When InGa3P2Sb2 in C2 is calculated with r2SCAN meta-GGA, the theoretical bandgap energy is 0.86 eV.